{"formula": "V5B6", "sg": "Cmmm", "case": "(010) surface, ending in V over B and B", "xc": "r2SCAN", "work function Φ [eV]": 3.79}
{"formula": "V2GeC", "sg": "P63/mmc", "case": "(10-10) surface, ending in Ge (out of V2Ge) over 2 V (out of V2Ge) and 2 C", "xc": "r2SCAN", "surface energy γ [J/m²]": 1.86}
{"formula": "Zr(PO₄)F", "sg": "#15", "case": "zirconium self-interstitial, in the growth that favours it most", "xc": "r2SCAN with HSE06 band edges", "remark": "further charges may be stable", "formation energy with the Fermi level at midgap [eV]": 2.89}
{"formula": "rutile germania", "sg": "#136", "case": "pair made of a nitrogen substitutional on oxygen and a silicon substitutional on germanium", "xc": "PBE0", "remark": "N_O–Si_Ge(+5) may not be converged; N_O(+5) can rearrange into a lower defect; N_O(+5) may not be converged; the host may rearrange around N_O(+5)", "pair binding energy for N_O••••• + Si_Ge× -> (N_O–Si_Ge)••••• (positive if bound) [eV]": 1.84}
{"formula": "ZrNb₃O₆", "sg": "#148", "case": "neutral zirconium-site vacancy, Zr-rich", "xc": "r2SCAN", "ΔM_tot [Bohr magnetons]": 0.0}
{"formula": "(201̄) Cu₂InGaTe₂Se₂ surface", "sg": "#5", "case": "top layer Te, then CuGa, from the bulk band edges", "xc": "HSE06", "valence band maximum below the vacuum level [eV]": 5.30}
{"formula": "Ba₂Zr₇O₁₆", "sg": "#148", "case": "zirconium-site vacancy, site 18f at 0.0 0.37 0.88, in the growth that favours it most", "xc": "r2SCAN with HSE06 band edges", "formation energy with the Fermi level at midgap [eV]": 2.83}
{"formula": "CdZnTe₂", "sg": "#122", "case": "fluorine substitutional on tellurium, in the growth that favours it most", "xc": "r2SCAN+rVV10 with HSE06 band edges", "formation energy with the Fermi level at midgap [eV]": 1.64}
{"formula": "B₀.₉₆₉Al₀.₀₃₁As", "sg": "#216", "case": "substitutionally disordered alloy", "xc": "r2SCAN", "ΔE_mix [meV/atom]": 28.7, "enthalpic interaction parameter [eV per shared site]": 1.927, "mass density [g/cc]": 5.13, "excess volume over the linear Vegard interpolation between end members [%]": 0.1}
{"formula": "dicalcium germanide", "sg": "#225", "xc": "r2SCAN with HSE06 band edges", "p-type pinning level above the valence band edge [eV]": 0.28, "n-type doping limit below the CBM [eV]": -1.11}
{"formula": "Bi₂O₂(SeO₄)", "sg": "#68", "case": "(011) slab, top layer O, then Bi", "xc": "r2SCAN", "directionally averaged tensile surface stress [N/m]": -0.1}
{"formula": "barium zinc fluoride", "sg": "#36", "case": "zinc-site vacancy", "xc": "r2SCAN with HSE06 band edges", "remark": "further charges may be stable", "ZPL of the conduction-band-to-defect transition (initial charge state -1) [eV]": 4.85, "structural relaxation energy after a defect of charge -1 captures an electron [eV]": 1.68, "mean energy of the phonons coupled to electron capture by a center of charge -1 [meV]": 60, "lower-bound Huang-Rhys factor for capture of an electron by the defect with charge -1": 28.1, "classical CC-diagram barrier to nonradiative electron trapping by a defect of charge -1 [eV]": 1.50, "PL peak position for radiative electron capture by the -1 charge state [eV]": 3.17}
{"formula": "Mn7Pd9", "sg": "I4/mmm", "case": "neutral Pd vacancy, site 2b at 0 0 0.5, Pd-rich", "xc": "r2SCAN", "E_form [eV]": 1.55}
{"formula": "(100) CdZn₃Te₄ surface", "sg": "#215", "case": "top layer half a plane of Zn, then 2 Te, from the bulk band edges", "xc": "HSE06", "electron affinity (EA) [eV]": 3.43}
{"formula": "(010) Sr₃CaCu₄O₈ surface", "sg": "#47", "case": "top layer half a plane of Cu₄O₄, then Sr₃CaO₄", "xc": "r2SCAN", "work function Φ [eV]": 5.02}
{"formula": "w-aluminum nitride", "case": "hafnium substitutional on aluminum", "xc": "HSE06", "(+/0) level relative to the valence band maximum [eV]": 4.94, "(+/0) level's depth below the conduction band minimum [eV]": 0.66, "(0/-) level relative to the valence band maximum [eV]": 5.45, "(0/-) level's depth below the conduction band minimum [eV]": 0.15}
{"formula": "DyAgPb", "sg": "P63mc", "case": "(10-12) surface, ending in half a plane of Ag over Pb", "xc": "r2SCAN", "work function Φ [eV]": 3.63}
{"formula": "Mg2GeSe4", "sg": "Pnma", "case": "N on Se's site, site 4c at 0.07 0.25 0.75", "xc": "r2SCAN with HSE06 band edges", "remark": "further charges may be stable", "PL FWHM (300 K, electron capture, initial charge 0) [eV]": 0.46}
{"formula": "(111) Cr₃Ga surface", "sg": "#223", "case": "top layer half a plane of Ga, then 3 Cr", "xc": "r2SCAN", "work function Φ [eV]": 4.05}
{"formula": "Nb2PdSe6", "sg": "C2/m", "case": "(20-1) surface, ending in Se over 2 Se", "xc": "r2SCAN+rVV10", "cleavage energy Ecl [meV/Å²]": 24.5, "directionally averaged tensile surface stress [N/m]": 0.1}
{"formula": "SrHf(AsO4)2", "sg": "C2/m", "case": "(001) surface, ending in half a plane of Sr over O", "xc": "r2SCAN", "outward relaxation of surface Sr atoms relative to the slab center [Å]": -0.38}
{"formula": "Li4SeO5", "sg": "C2/c", "case": "interstitial Li, in the growth that favours it most", "xc": "r2SCAN with HSE06 band edges", "remark": "further charges may be stable", "formation energy with the Fermi level at midgap [eV]": 1.04}
{"formula": "(001) Y₄CuTe₂Se surface", "sg": "#10", "case": "top layer half a plane of Te, then 2 Y", "xc": "r2SCAN+rVV10", "surface energy γ [J/m²]": 1.08}
{"formula": "(001) Ta₃Nb₅ surface", "sg": "#123", "case": "top layer Nb, then Ta, Nb and Ta", "xc": "r2SCAN", "work function Φ [eV]": 3.62}
{"formula": "Bi₆SeO₁₂", "sg": "#148", "case": "lead substitutional on bismuth", "xc": "HSE06", "(+/-) level relative to the valence band maximum [eV]": 1.05, "(+/-) level's depth below the conduction band minimum [eV]": 1.98}
{"formula": "(0001) Ni₅P₂ surface", "sg": "#185", "case": "top layer 3 Ni, then P and, on the other side, top layer 3 Ni, then 2 Ni", "xc": "r2SCAN", "mean surface energy γ [J/m²]": 1.73, "isotropic part of the mean tensile surface stress [N/m]": 1.7}
{"formula": "TiRhIrZn", "sg": "F-43m", "case": "(100) surface, ending in TiZn over RhIr", "xc": "r2SCAN", "work function Φ [eV]": 3.76}
{"formula": "CdGaPS", "sg": "#160", "case": "silicon substitutional on gallium", "xc": "r2SCAN with HSE06 band edges", "(+/0) level relative to the valence band maximum [eV]": 2.11, "(+/0) level's depth below the conduction band minimum [eV]": 0.02}
{"formula": "BN", "sg": "P63/mmc", "case": "Ta migration by the interstitial mechanism, hexagonal, charge +2, unpaired electrons: 3", "xc": "HSE06", "migration energy barrier Em parallel to the (0 0 1) plane [eV]": 1.75}
{"formula": "LiGeSe₂", "sg": "#2", "case": "nitrogen substitutional on selenium, site 2i at 0.29 0.78 0.4", "xc": "HSE06", "remark": "further charges may be stable", "(0/-) level relative to the valence band maximum [eV]": 0.55, "(0/-) level's depth below the conduction band minimum [eV]": 1.52}
{"formula": "(010) orthorhombic perovskite NdTiO₃ surface", "case": "top layer half a plane of NdO, then O, from the bulk band edges", "xc": "r2SCAN+U", "remark": "4f levels left out", "electron affinity (EA) [eV]": 1.30}
{"formula": "GaAl4P5", "sg": "Imm2", "case": "Cr on Ga's site", "xc": "r2SCAN with HSE06 band edges", "PL FWHM (300 K, electron capture, initial charge +1) [eV]": 0.30}